Relaxed structures from a DFT study of an O vacancy near the interface of amorphous Al2O3 on monolayer MoS2

They can include metastable forms and reference structures, such as a clean host or a free molecule. Learned potentials proposed many of the starting structures, and made any amorphous part.

A periodic cell (Al60H8Mo16O93S32, charge +1, net moment 1 μB), relaxed in r2SCAN+rVV10:
209
Lattice="12.6898 0 0 0 10.9897 0 0 0 19.6064" pbc="T T T"
S 3.744 1.768 1.525
S 6.911 1.768 1.536
S 10.072 1.768 1.543
S 2.15 4.522 1.53
S 5.33 4.512 1.532
S 8.497 4.514 1.535
S 11.662 4.519 1.53
S 3.754 7.25 1.524
S 0.56 7.261 1.52
S 6.914 7.262 1.546
S 10.069 7.268 1.537
S 2.162 9.999 1.545
S 5.338 10.009 1.544
S 8.491 10.007 1.545
S 0.533 1.775 1.592
S 11.625 10.001 1.56
Mo 8.488 0.85 3.096
Mo 11.642 0.842 3.107
Mo 2.159 0.861 3.082
Mo 5.322 0.855 3.089
Mo 0.558 3.621 3.102
Mo 3.738 3.597 3.082
Mo 6.912 3.598 3.091
Mo 10.08 3.606 3.095
Mo 5.329 6.335 3.092
Mo 8.496 6.339 3.092
Mo 2.152 6.353 3.078
Mo 11.665 6.353 3.079
Mo 0.541 9.079 3.08
Mo 3.758 9.072 3.082
Mo 6.915 9.092 3.103
Mo 10.064 9.088 3.111
S 0.559 1.77 4.642
S 3.737 1.766 4.633
S 10.073 1.775 4.649
S 2.159 4.529 4.637
S 5.322 4.504 4.645
S 11.666 4.543 4.633
S 0.565 7.258 4.639
S 3.743 7.251 4.642
S 10.079 7.253 4.649
S 2.147 9.989 4.591
S 5.322 10.011 4.648
S 6.904 1.77 4.651
S 8.496 4.511 4.653
S 6.913 7.254 4.653
S 8.489 10.012 4.666
S 11.663 9.998 4.657
H 1.897 10.705 6.547
H 8.189 7.109 6.841
H 8.866 1.321 6.992
H 3.082 2.333 7.236
O 2.146 2.621 7.4
O 11.235 3.469 7.357
O 2.13 10.93 7.467
O 10.377 9.119 7.62
O 11.554 6.566 7.705
O 12.203 0.653 7.766
O 4.774 2.205 7.839
O 8.427 6.964 7.773
O 9.283 1.432 7.855
O 3.809 4.881 7.945
O 0.583 8.929 7.928
O 0.97 5.331 8.007
O 2.627 7.648 8.037
Al 11.001 1.956 8.096
O 6.622 4.689 8.077
Al 11.899 4.853 8.082
Al 11.807 9.913 8.085
Al 0.637 7.14 8.206
Al 10.13 7.534 8.211
Al 1.185 1.305 8.253
Al 2.198 4.14 8.348
Al 5.206 3.791 8.382
Al 2.404 9.399 8.423
O 6.862 0.327 8.537
Al 5.179 0.67 8.539
Al 3.912 6.555 8.479
O 5.572 7.288 8.507
O 4.353 10.012 8.53
Al 7.056 6.203 8.696
Al 8.244 1.028 9.278
O 0.392 2.663 9.263
Al 5.536 8.892 9.322
O 2.224 0.945 9.753
O 11.514 4.742 9.837
O 10.714 1.858 9.881
O 10.06 7.144 9.931
O 11.738 9.939 9.896
O 2.574 3.767 10.036
O 0.158 7.248 9.99
O 3.382 6.3 10.182
O 4.966 1.048 10.33
O 5.192 3.834 10.295
O 1.97 9.158 10.287
O 9.175 10.961 10.337
O 7.454 6.287 10.435
O 7.681 2.306 10.521
O 6.851 9.193 10.471
Al 1.565 2.425 10.61
Al 11.69 3.152 10.603
Al 11.506 6.27 10.744
O 4.529 8.608 10.742
Al 0.214 8.898 10.66
Al 11.012 0.285 10.83
Al 3.415 0.574 10.996
Al 5.934 2.371 11.013
Al 3.758 4.731 10.998
Al 3.005 7.848 10.998
Al 8.195 9.956 11.35
O 12.657 0.838 11.422
Al 8.928 7.068 11.381
O 0.39 3.174 11.824
Al 8.597 3.005 11.929
O 10.345 3.45 11.949
Al 6.57 5.802 11.915
Al 5.582 9.55 11.918
O 9.269 8.714 12.002
O 2.635 1.799 12.102
O 10.271 6.162 12.141
O 12.648 5.684 12.195
O 4.846 5.646 12.32
O 12.301 8.484 12.329
O 3.99 10.507 12.298
O 6.949 10.746 12.39
O 7.316 4.202 12.488
O 2.775 4.39 12.546
O 2.345 7.345 12.564
O 10.554 10.777 12.567
O 5.73 2.225 12.768
Al 0.666 1.502 12.874
O 7.77 6.732 12.85
O 8.698 1.716 13.139
Al 0.928 4.364 13.081
Al 10.784 4.782 13.085
Al 0.571 7.09 13.115
O 5.626 8.368 13.149
Al 10.699 9.094 13.175
Al 3.278 5.928 13.451
Al 3.197 2.762 13.647
O 1.448 0.043 13.736
Al 7.052 1.008 13.734
Al 10.24 1.036 13.736
Al 3.197 10.818 13.811
Al 6.136 3.658 13.908
O 11.954 1.516 14.098
O 1.436 2.828 14.108
O 1.521 5.693 14.244
O 12.072 4.286 14.251
O 9.473 4.687 14.312
Al 8.091 5.799 14.259
O 4.356 3.9 14.528
O 3.772 1.28 14.624
O 12.189 7.182 14.602
Al 4.847 8.234 14.613
O 9.527 8.581 14.652
O 6.93 2.434 14.923
O 6.6 5.153 14.889
O 3.817 6.795 14.943
O 11.725 9.75 14.87
O 3.708 9.588 14.981
O 7.049 10.683 15.002
Al 0.323 10.931 15.086
Al 7.755 9.003 15.211
O 9.762 0.43 15.284
Al 12.555 2.788 15.37
Al 0.075 5.625 15.563
O 6.179 8.294 15.742
O 8.431 6.61 15.855
Al 10.11 7.174 15.923
Al 9.898 4.314 16.041
Al 12.627 8.332 15.961
O 1.197 9.59 16.099
O 0.567 1.288 16.245
O 10.807 2.811 16.245
Al 10.21 9.845 16.158
Al 4.397 4.17 16.304
O 10.996 5.675 16.307
Al 4.162 1.282 16.381
O 0.622 4.107 16.437
Al 2.801 6.76 16.461
O 1.052 6.962 16.543
Al 2.89 9.574 16.559
Al 7.06 2.639 16.698
Al 7.066 5.397 16.72
O 8.467 9.602 16.743
Al 9.898 1.391 16.767
O 3.37 2.791 16.767
O 8.35 4.086 16.844
O 11.048 8.347 16.829
O 5.796 1.195 16.944
Al 7.155 10.924 16.869
O 5.907 3.96 17.078
O 3.147 5.184 17.114
O 3.711 8.142 17.232
O 3.037 0.185 17.26
O 8.224 1.389 17.295
Al 2.036 3.787 17.367
Al 5.623 8.052 17.413
O 10.775 0.045 17.486
Al 1.435 0.9 17.722
O 6.234 6.519 17.752
O 6.08 9.709 17.956
H 11.547 10.905 18.093
O 1.576 2.517 18.531
O 0.431 10.82 18.597
H 5.776 10.053 18.813
H 1.074 2.569 19.373
H 0.669 10.352 19.402

A periodic cell (Al60H8Mo16O93S32, charge +2), relaxed in r2SCAN+rVV10:
209
Lattice="12.6898 0 0 0 10.9897 0 0 0 19.6064" pbc="T T T"
S 3.711 1.749 1.527
S 6.879 1.746 1.535
S 10.042 1.746 1.54
S 2.118 4.503 1.535
S 5.298 4.492 1.53
S 8.463 4.492 1.533
S 11.633 4.497 1.527
S 0.53 7.241 1.516
S 3.72 7.233 1.524
S 6.88 7.243 1.543
S 10.037 7.247 1.532
S 2.133 9.979 1.541
S 5.302 9.99 1.544
S 8.459 9.987 1.54
S 0.502 1.757 1.585
S 11.597 9.984 1.551
Mo 2.122 0.839 3.083
Mo 5.291 0.834 3.093
Mo 8.457 0.827 3.097
Mo 11.62 0.824 3.106
Mo 0.528 3.597 3.105
Mo 3.709 3.579 3.087
Mo 6.879 3.577 3.094
Mo 10.05 3.585 3.094
Mo 2.122 6.335 3.082
Mo 5.294 6.317 3.093
Mo 8.465 6.32 3.092
Mo 11.634 6.332 3.076
Mo 0.515 9.065 3.076
Mo 3.721 9.057 3.086
Mo 6.883 9.074 3.103
Mo 10.036 9.07 3.107
S 3.703 1.745 4.639
S 2.125 4.51 4.646
S 11.633 4.523 4.638
S 0.531 7.242 4.641
S 3.71 7.233 4.648
S 10.05 7.234 4.65
S 2.112 9.969 4.595
S 6.873 1.749 4.657
S 0.528 1.75 4.652
S 10.044 1.754 4.65
S 5.292 4.485 4.652
S 8.465 4.491 4.657
S 6.88 7.235 4.654
S 5.289 9.99 4.654
S 8.459 9.99 4.67
S 11.634 9.979 4.657
H 1.853 10.673 6.568
H 8.183 7.13 6.857
H 8.92 1.365 7.015
H 3.127 2.34 7.286
O 11.266 3.478 7.337
O 2.171 2.618 7.392
O 2.152 10.92 7.459
O 10.392 9.121 7.601
O 11.557 6.574 7.698
O 12.232 0.652 7.76
O 4.763 2.205 7.823
O 8.429 6.967 7.781
O 9.344 1.46 7.874
O 3.802 4.873 7.947
O 0.592 8.932 7.917
O 0.977 5.338 8.005
O 2.638 7.65 8.03
Al 11.067 1.979 8.128
O 6.619 4.688 8.063
Al 11.907 4.865 8.085
Al 11.816 9.916 8.092
Al 1.216 1.303 8.248
Al 0.645 7.147 8.215
Al 10.135 7.543 8.216
Al 5.203 3.789 8.385
Al 2.187 4.129 8.364
Al 2.419 9.398 8.434
O 6.898 0.403 8.511
Al 5.207 0.681 8.54
Al 3.908 6.545 8.488
O 5.571 7.275 8.503
O 4.383 10.018 8.525
Al 7.057 6.194 8.704
O 0.395 2.666 9.241
Al 8.279 1.068 9.284
Al 5.534 8.875 9.322
O 2.243 0.944 9.743
O 11.516 4.76 9.835
O 10.745 1.872 9.906
O 10.06 7.157 9.932
O 11.747 9.943 9.897
O 2.567 3.75 10.047
O 0.158 7.257 9.991
O 3.371 6.292 10.183
O 4.987 1.058 10.326
O 5.193 3.835 10.289
O 1.979 9.153 10.283
O 9.194 10.981 10.337
O 7.452 6.295 10.441
O 6.853 9.216 10.448
O 7.703 2.334 10.53
Al 1.544 2.401 10.613
Al 11.68 3.188 10.63
Al 11.503 6.288 10.749
O 4.535 8.596 10.741
Al 0.224 8.907 10.67
Al 11.038 0.294 10.838
Al 3.435 0.592 10.993
Al 5.954 2.381 11.013
Al 3.754 4.723 11
Al 3.01 7.843 11.003
Al 8.2 9.975 11.334
O 0.02 0.828 11.412
Al 8.925 7.085 11.386
O 0.386 3.174 11.827
Al 8.605 3.028 11.946
Al 6.568 5.821 11.927
Al 5.59 9.56 11.909
O 10.35 3.481 11.957
O 9.268 8.734 11.997
O 2.638 1.797 12.106
O 10.272 6.188 12.146
O 12.637 5.682 12.204
O 4.843 5.65 12.318
O 12.305 8.484 12.332
O 4.001 10.512 12.287
O 6.955 10.757 12.38
O 7.321 4.222 12.502
O 2.776 4.389 12.551
O 2.343 7.345 12.565
O 10.584 10.786 12.567
O 5.746 2.233 12.766
Al 0.684 1.495 12.883
O 7.773 6.749 12.857
O 8.713 1.725 13.142
Al 0.933 4.362 13.086
Al 10.801 4.812 13.092
Al 0.572 7.089 13.121
O 5.634 8.372 13.134
Al 10.701 9.098 13.17
Al 3.281 5.93 13.449
Al 3.205 2.765 13.647
O 1.459 0.039 13.747
Al 7.062 1.014 13.728
Al 10.251 1.04 13.737
Al 3.209 10.819 13.802
Al 6.144 3.664 13.911
O 11.966 1.516 14.099
O 1.444 2.829 14.111
O 1.525 5.697 14.246
O 12.079 4.289 14.258
O 9.484 4.703 14.314
Al 8.095 5.806 14.26
O 4.366 3.901 14.528
O 3.786 1.28 14.619
O 12.189 7.182 14.608
Al 4.858 8.234 14.599
O 9.54 8.586 14.649
O 6.939 2.438 14.925
O 6.606 5.16 14.899
O 3.825 6.799 14.937
O 11.738 9.751 14.879
O 3.717 9.588 14.973
O 7.06 10.684 14.993
Al 0.331 10.935 15.093
Al 7.767 9.001 15.203
O 9.773 0.429 15.284
Al 12.559 2.793 15.368
Al 0.08 5.628 15.569
O 6.191 8.286 15.728
O 8.441 6.618 15.856
Al 10.124 7.175 15.918
Al 9.908 4.319 16.04
Al 12.634 8.338 15.963
O 1.203 9.6 16.126
O 10.815 2.814 16.245
Al 10.219 9.845 16.158
O 0.575 1.296 16.25
Al 4.416 4.173 16.302
O 11.007 5.677 16.318
Al 4.179 1.282 16.371
O 0.626 4.109 16.441
Al 2.81 6.762 16.452
O 1.061 6.968 16.544
Al 2.905 9.575 16.549
Al 7.073 2.648 16.698
Al 7.081 5.408 16.724
O 8.473 9.604 16.739
Al 9.906 1.394 16.761
O 3.387 2.79 16.765
O 8.362 4.093 16.85
O 11.056 8.348 16.835
O 5.808 1.199 16.947
Al 7.169 10.93 16.853
O 5.92 3.968 17.09
O 3.16 5.187 17.108
O 3.723 8.143 17.23
O 3.057 0.184 17.263
O 8.235 1.394 17.297
Al 2.052 3.788 17.343
Al 5.636 8.054 17.396
O 10.777 0.049 17.493
Al 1.457 0.905 17.712
O 6.257 6.531 17.768
O 6.087 9.716 17.937
H 11.552 10.918 18.092
O 1.605 2.527 18.53
O 0.437 10.878 18.638
H 5.705 10.106 18.737
H 1.031 2.603 19.316
H 0.713 10.277 19.332

A periodic cell (Al60H8Mo16O93S32, charge +2), relaxed in r2SCAN+rVV10:
209
Lattice="12.6898 0 0 0 10.9897 0 0 0 19.6064" pbc="T T T"
S 6.963 1.683 1.544
S 10.136 1.681 1.544
S 5.38 4.425 1.547
S 8.548 4.427 1.539
S 11.728 4.435 1.533
S 0.626 7.187 1.539
S 3.801 7.168 1.541
S 6.963 7.171 1.544
S 10.127 7.184 1.536
S 5.382 9.922 1.537
S 8.549 9.923 1.539
S 0.604 1.683 1.603
S 3.795 1.68 1.552
S 2.209 4.434 1.554
S 2.213 9.923 1.558
S 11.703 9.919 1.567
Mo 2.214 0.764 3.116
Mo 5.381 0.762 3.102
Mo 8.547 0.762 3.098
Mo 11.71 0.76 3.118
Mo 0.617 3.532 3.117
Mo 3.798 3.511 3.111
Mo 6.967 3.513 3.106
Mo 10.141 3.524 3.096
Mo 2.21 6.268 3.103
Mo 5.381 6.253 3.106
Mo 8.552 6.256 3.096
Mo 11.722 6.273 3.083
Mo 0.616 9.008 3.109
Mo 3.801 8.998 3.097
Mo 6.968 9.008 3.096
Mo 10.125 9.006 3.11
S 10.132 1.693 4.648
S 11.721 4.465 4.636
S 0.614 1.686 4.67
S 3.8 1.673 4.663
S 6.965 1.678 4.664
S 2.211 4.442 4.665
S 5.384 4.424 4.668
S 8.557 4.429 4.662
S 0.615 7.175 4.661
S 3.799 7.174 4.663
S 6.97 7.176 4.658
S 10.133 7.173 4.654
S 2.213 9.909 4.653
S 5.382 9.916 4.651
S 8.543 9.925 4.665
S 11.714 9.917 4.673
H 8.849 1.306 6.954
H 7.974 7.097 6.985
O 11.285 3.418 7.231
H 3.231 2.383 7.406
O 2.222 2.596 7.449
H 3.205 10.888 7.507
O 11.39 6.445 7.724
O 10.252 9.079 7.74
O 2.251 10.76 7.688
O 12.28 0.595 7.813
O 9.373 1.354 7.757
O 4.696 2.356 7.838
O 3.803 4.99 7.92
O 8.282 7.033 7.904
O 0.341 8.812 7.892
O 5.118 10.371 7.911
Al 11.07 1.921 7.975
O 0.88 5.294 7.956
O 2.5 7.603 8.029
Al 11.837 4.739 8.132
Al 11.669 9.909 8.146
Al 0.412 7.022 8.191
Al 1.248 1.308 8.315
Al 2.207 4.203 8.278
O 6.617 4.833 8.307
Al 10.01 7.465 8.259
O 5.52 7.382 8.433
Al 5.463 0.956 8.518
Al 5.191 3.915 8.463
Al 3.879 6.645 8.505
Al 1.965 9.199 8.466
Al 6.955 6.357 8.954
Al 5.554 9.073 8.956
O 6.968 1.601 9.053
O 0.42 2.702 9.262
Al 8.693 1.627 9.456
O 10.592 1.953 9.727
O 2.193 1.079 9.85
O 11.464 4.621 9.877
O 2.604 4.033 9.999
O 9.927 7.01 9.966
O 12.654 7.159 9.977
O 11.73 9.972 9.966
O 6.811 9.47 10.129
O 9.176 0.128 10.314
O 5.165 3.799 10.329
O 3.556 6.487 10.262
O 1.769 9.073 10.287
O 4.34 9.056 10.276
O 5.062 0.858 10.351
Al 1.692 2.685 10.586
Al 6.298 2.411 10.749
O 8.102 2.82 10.682
Al 11.746 2.999 10.689
O 7.211 6.723 10.735
Al 0.065 8.763 10.701
Al 10.908 0.308 10.838
Al 11.365 6.138 10.771
Al 3.449 0.77 10.991
Al 3.068 8.039 11.039
Al 3.861 4.874 11.078
Al 8.154 10.033 11.158
O 12.308 1.243 11.404
Al 5.507 10.044 11.395
Al 8.87 7.106 11.451
O 0.541 3.312 11.818
O 9.202 8.792 11.876
O 2.774 2.017 12.041
O 10.567 3.448 12.113
Al 8.799 3.225 12.202
O 10.124 6.114 12.214
O 3.893 10.57 12.214
O 6.961 10.893 12.166
O 12.517 5.702 12.29
Al 6.229 6.991 12.277
O 12.239 8.431 12.374
O 6.047 2.35 12.542
O 4.825 5.954 12.476
O 2.82 4.552 12.588
O 2.36 7.485 12.616
O 5.612 8.647 12.632
O 10.605 10.749 12.561
Al 0.591 1.675 12.842
O 7.656 4.423 12.813
O 8.792 1.725 13.135
Al 1 4.431 13.145
Al 10.663 9.08 13.112
Al 10.953 4.844 13.177
Al 0.55 7.099 13.194
O 7.731 7.102 13.273
O 1.365 0.123 13.526
Al 7.063 1.146 13.542
Al 3.241 2.826 13.63
Al 3.295 6.047 13.586
Al 10.293 1.031 13.715
Al 3.092 10.876 13.71
Al 6.254 3.72 13.836
O 11.975 1.548 14.121
O 1.484 2.864 14.093
Al 8.146 5.572 14.119
O 1.483 5.83 14.237
Al 5.541 9.376 14.248
O 4.529 3.781 14.385
O 12.194 4.291 14.356
O 9.671 4.694 14.43
O 3.738 1.29 14.507
O 9.741 8.419 14.515
O 12.112 7.116 14.711
O 6.561 10.761 14.696
O 3.849 9.653 14.771
O 6.994 2.446 14.851
O 6.655 5.174 14.944
O 11.767 9.756 14.879
Al 0.332 10.956 14.974
Al 8.007 8.164 15.107
O 9.759 0.375 15.212
O 3.8 6.083 15.328
O 6.205 8.185 15.331
Al 12.6 2.788 15.443
Al 0.138 5.587 15.697
O 8.613 6.603 15.774
Al 10.401 7.048 15.757
O 1.329 9.567 15.856
Al 12.676 8.376 15.995
Al 10.176 9.76 16.031
Al 4.369 4.439 16.117
O 0.603 1.238 16.204
Al 4.15 1.409 16.246
Al 9.954 4.272 16.168
O 10.836 2.74 16.312
O 8.349 9.499 16.297
Al 3.014 9.566 16.341
O 3.363 2.934 16.547
O 0.715 4.066 16.524
O 11.105 5.577 16.472
Al 7.087 10.86 16.514
Al 6.99 2.61 16.63
O 1.067 6.978 16.608
Al 9.86 1.317 16.706
Al 7.06 5.317 16.706
Al 2.803 6.651 16.723
O 5.759 1.204 16.831
O 11.061 8.326 16.799
O 8.356 4.045 16.883
O 5.841 3.972 16.998
Al 5.596 8 17.015
O 3.099 0.181 17.091
O 8.158 1.28 17.117
O 3.74 8.148 17.097
Al 2.132 3.751 17.479
O 6.011 9.68 17.542
O 10.644 10.921 17.462
Al 1.491 0.784 17.639
O 3.131 5.177 17.582
O 6.336 6.609 17.59
H 11.43 10.774 18.025
H 5.535 10.123 18.255
O 1.722 2.347 18.521
O 0.499 10.638 18.458
H 0.728 10.168 19.264
H 1.25 2.375 19.378

A periodic cell (Al60H8Mo16O93S32), relaxed in r2SCAN+rVV10:
209
Lattice="12.6898 0 0 0 10.9897 0 0 0 19.6064" pbc="T T T"
S 3.895 1.694 1.398
S 7.002 1.666 1.494
S 10.154 1.661 1.472
S 2.23 4.386 1.5
S 5.415 4.411 1.495
S 8.585 4.403 1.498
S 11.761 4.384 1.492
S 0.647 7.129 1.464
S 3.82 7.149 1.481
S 10.148 7.139 1.491
S 6.995 7.16 1.496
S 2.188 9.932 1.532
S 5.396 9.906 1.479
S 8.56 9.903 1.491
S 11.693 9.865 1.519
S 0.637 1.591 1.6
Mo 5.39 0.774 3.041
Mo 3.847 3.45 3.049
Mo 2.231 6.233 3.04
Mo 5.415 6.245 3.049
Mo 11.762 6.232 3.038
Mo 3.81 8.976 3.033
Mo 6.98 8.993 3.044
Mo 11.649 0.694 3.072
Mo 2.414 0.846 3.056
Mo 8.591 0.756 3.052
Mo 0.643 3.478 3.07
Mo 7 3.495 3.054
Mo 10.168 3.474 3.055
Mo 8.572 6.231 3.051
Mo 0.566 8.913 3.057
Mo 10.124 8.962 3.063
S 2.196 9.919 4.55
S 0.651 1.597 4.589
S 6.994 1.66 4.609
S 10.149 1.666 4.639
S 2.245 4.403 4.6
S 5.412 4.41 4.608
S 8.585 4.404 4.611
S 11.758 4.414 4.59
S 0.647 7.114 4.627
S 10.151 7.131 4.612
S 3.816 7.157 4.596
S 6.995 7.165 4.611
S 5.386 9.903 4.583
S 8.548 9.903 4.616
S 11.707 9.863 4.624
S 3.9 1.689 4.69
H 2.155 10.878 6.519
H 8.697 1.376 6.979
H 7.935 7.074 6.985
H 3.105 2.419 7.349
O 11.208 3.431 7.273
O 2.129 2.69 7.428
O 2.076 10.915 7.497
O 0.308 8.775 7.733
O 9.23 1.406 7.779
O 11.27 6.418 7.76
O 12.156 0.611 7.855
O 4.642 2.375 7.871
O 3.808 5.031 7.928
O 8.242 7.026 7.908
O 2.743 7.787 7.89
O 10.228 9.105 7.879
O 5.247 10.359 7.893
Al 10.935 1.92 7.958
O 0.83 5.373 7.978
Al 2.189 4.293 8.234
Al 11.793 4.725 8.176
Al 0.216 7.054 8.182
Al 1.953 9.277 8.174
Al 11.685 9.89 8.229
Al 1.134 1.378 8.251
Al 9.936 7.48 8.292
O 6.627 4.798 8.36
Al 5.392 0.953 8.507
Al 5.173 3.916 8.46
Al 3.925 6.698 8.46
O 5.572 7.372 8.477
Al 5.578 9.077 8.948
Al 6.956 6.331 8.981
O 6.883 1.6 9.143
O 0.334 2.749 9.266
Al 8.627 1.636 9.5
O 2.128 1.116 9.749
O 10.527 1.981 9.743
O 11.422 4.672 9.929
O 2.542 4.062 9.965
O 9.859 7.021 10
O 12.622 7.229 9.963
O 1.787 9.278 9.954
O 11.823 9.948 10.049
O 3.51 6.53 10.242
O 6.792 9.47 10.166
O 9.17 0.125 10.329
O 5.118 3.821 10.34
O 4.361 9.073 10.277
O 4.951 0.847 10.365
Al 1.633 2.696 10.537
Al 11.7 3.023 10.694
Al 10.922 0.284 10.839
Al 6.214 2.4 10.773
O 8.04 2.807 10.753
Al 11.339 6.219 10.798
O 7.163 6.699 10.78
Al 2.936 8.158 10.797
Al 0.268 8.76 10.85
Al 3.307 0.661 10.921
Al 3.801 4.891 11.012
Al 8.095 10.078 11.161
O 12.277 1.274 11.422
Al 5.457 10.072 11.391
Al 8.812 7.09 11.465
O 0.525 3.351 11.816
O 9.056 8.794 11.897
O 2.613 1.888 12.027
O 1.709 8.017 12.076
Al 8.785 3.227 12.241
O 10.55 3.451 12.162
O 10.063 6.115 12.248
O 3.822 10.541 12.21
O 6.905 10.974 12.153
O 12.471 5.717 12.303
Al 6.191 7.032 12.307
O 11.97 8.358 12.355
O 2.907 4.378 12.525
O 5.933 2.388 12.589
O 4.807 5.973 12.554
O 10.555 10.751 12.58
O 5.629 8.694 12.659
Al 0.617 1.695 12.826
O 7.638 4.409 12.867
Al 10.486 9.049 13.018
Al 1.041 4.498 13.103
Al 0.501 7.168 13.135
O 8.757 1.743 13.205
Al 10.969 4.871 13.19
O 7.682 7.096 13.329
O 1.344 0.122 13.556
Al 7.013 1.169 13.564
Al 3.233 2.765 13.555
Al 10.291 1.045 13.732
Al 3.071 10.861 13.723
Al 3.587 5.551 13.834
Al 6.214 3.743 13.871
O 1.746 5.988 13.95
O 11.979 1.585 14.116
O 1.499 2.903 14.098
Al 8.139 5.566 14.151
Al 5.541 9.383 14.277
O 4.411 3.89 14.414
O 12.269 4.38 14.392
O 3.74 1.299 14.513
O 9.692 4.714 14.462
O 9.738 8.395 14.518
O 6.568 10.761 14.711
O 12.173 7.076 14.752
O 3.857 9.664 14.798
O 6.897 2.454 14.881
O 6.636 5.165 14.979
O 11.778 9.768 15.01
Al 0.341 10.944 15.002
Al 7.992 8.155 15.123
O 9.782 0.379 15.235
Al 12.648 2.793 15.43
O 6.187 8.193 15.374
O 3.831 5.993 15.558
Al 0.065 5.58 15.821
O 8.594 6.595 15.799
Al 10.382 7.041 15.768
O 1.363 9.513 15.829
Al 12.673 8.378 16.022
Al 10.194 9.759 16.058
O 0.623 1.234 16.209
Al 9.945 4.252 16.193
Al 4.123 1.381 16.285
O 10.847 2.738 16.321
O 8.354 9.494 16.296
Al 4.319 4.405 16.377
Al 3.019 9.539 16.369
O 11.066 5.573 16.53
Al 7.083 10.839 16.544
O 0.732 4.063 16.56
Al 9.87 1.31 16.734
Al 6.975 2.581 16.665
O 3.345 2.902 16.662
Al 7.054 5.3 16.736
O 1.065 6.924 16.65
O 5.743 1.178 16.844
O 11.044 8.29 16.821
O 8.343 4.021 16.879
Al 2.788 6.617 16.883
O 3.073 0.158 17.098
O 8.155 1.268 17.11
O 5.852 3.943 17.074
Al 5.589 7.989 17.065
O 3.733 8.131 17.15
O 10.617 10.908 17.506
Al 2.076 3.695 17.622
O 6.309 6.578 17.61
O 6.026 9.657 17.591
Al 1.456 0.727 17.672
O 3.083 5.123 17.75
H 11.4 10.738 18.067
H 5.691 10.021 18.426
O 0.49 10.481 18.37
O 1.606 2.27 18.566
H 0.655 10.106 19.243
H 1.201 2.222 19.484
